hybrid DFT (HSE06) predicts that Cd2Zn4S2Te3Se (C2, #5) has an excess enthalpy over a mechanical mixture of C222 CdZn2STe2 and C222 CdZn2SSe2 of 8.421 meV per atom.